Compound; Space group; System; Theory; Remark; Result; expt.
WTaSe4; P-6m2, no. 187; phosphorus-for-selenium substitution (PSe) (next to 3 W), +0.5% biaxial strain in the (0001) plane, 1/16 doping; PBE+D3(BJ); doubtful; density of states N(E) averaged over approximately EF ± 0.4 eV 0.448 states/eV per atom; -
spinel Y2CdSe4; Fd-3m; -; PBE; -; cell volume per atom 29.3 Å³/atom; -
InScYN3 (11-20); P3m1, no. 156; 6.7 Å slab; PBE; -; E_surf 1.78 J/m^2; -
InBi2SbTe3Se3; Cm, no. 8; freestanding sheet, 1 ML; LDA; doubtful; conduction band minimum below the vacuum level 4.95 eV; -
CuAl3; Pm-3m; (111) surface, 4.5 Å film; LDA; doubtful; density of states N(E) averaged over approximately EF ± 0.2 eV 0.666 states/eV per atom; -
SnO; -; freestanding sheet; HSE06+D3(BJ); -; "calculated widest band gap in the vicinity of the Fermi level 3.989 eV; calculated energy gap between occupied and unoccupied states 3.989 eV"; -
akimotoite (MgSiO3); R-3; -; PBEsol; doubtful: it includes the strain energy of another functional's geometry; formation energy from the elements -2.79 eV atom⁻¹; formation enthalpy = -1490 kJ/mol (ilmenite, 298 K)
diamond cubic Si; Fd-3m, no. 227; -; HSE06; -; calculated energy gap 1.16 eV; band gap = 1.17 eV (diamond)
C40 TaSi2 (0001); -; 4.4 Å slab; PBEsol; doubtful: it includes the strain energy of another functional's geometry; E_surf 2.41 J/m^2; -
TaMo; Pm-3m; (110) surface, 18.1 Å film; PBEsol; -; density of states N(E) averaged over approximately EF ± 0.2 eV 0.765 states/eV per atom; -
ordered Mg0.875Zn0.125S; P3m1, no. 156; -; PBE0@PBE; -; calculated energy gap 4.88 eV; -
tetragonal HgCu2I4 (101); -; 10.8 Å slab; PBEsol; -; VBM depth below vacuum 5.20 eV; -
MgCd2S3 (11-20); P3m1, no. 156; 4.1 Å slab; optB86b-vdW; doubtful: it includes the strain energy of another functional's geometry; E_surf 0.53 J/m^2; -
SiC; Cm, no. 8; -; rSCAN; doubtful: it includes the strain energy of another functional's geometry; enthalpy of mixing ΔH_mix with respect to pure C2/m silicon and C2/m carbon -148.1 meV per atom; -
SnNiCuAg; Pmm2, no. 25; -; PBE; -; "cell length a 4.470 Å; b-axis length 5.465 Å; c-axis length 5.113 Å"; -
Nb2Ta2P3N; C2, no. 5; -; PBE; doubtful: it includes the strain energy of another functional's geometry; formation energy from the elements -0.87 eV atom⁻¹; -